First-principles data

ωB97M-V/C-PCM//B3LYP-D4 gives the aqueous SiF3-OSiH3 + F⁻ reaction (Si–O cleavage, SiO2 cluster model) (explicit solvation by 2 further H2O, 1 mol dm⁻³ etchant, by an associative mechanism) (remark: this method missed its lab check; no saddle was found, so a constrained structure stands in for it) a Gibbs energy of activation Δ‡G for TS1 measured from the isolated reactants (formation of the Si-F bond, 25 °C) of 28.9 kJ mol⁻¹.
PBEsol predicts that the band of the O-H stretch of weakly hydrogen-bonded OH bonded to Si (3 modes per cell) at the reacting site before the step O-HfBr3* + H2O → O-HfBr2(OH)* + HBr (earlier: HfBr4 binds at O-H and loses Br as HBr) on alpha-cristobalite SiO2 (101) surface carrying 4.9 × 10¹⁴ single silanols/cm² (computational cell 1.6 nm² in area) (remark: not checked against measurements; rough, from few k-points) has an IR intensity per cell summed over both in-plane directions of 1200 km/mol.
optB86b-vdW on r2SCAN geometries gives Cd on Mo's site in Mo3Si (Pm-3n) (rich limits set by the pure elements or spontaneous vacancies, ignoring other compounds) (remark: not checked against measurements) a Cd impurity formation energy in the Mo-rich limit, referenced to bulk Cd of 3.30 eV and a Cd impurity formation energy in the Si-rich limit, referenced to bulk Cd of 2.89 eV.
r2SCAN-D4//ωB97X-D3(BJ) predicts that the reactant complex of the gas-phase addition Mo((CH3)3CN)2Cl2 + H2O → Mo((CH3)3CNH)((CH3)3CN)(OH)Cl2 (singlet) (remark: not checked against measurements) has a H − H(separated reactants) at 298 K of -38.5 kJ mol⁻¹.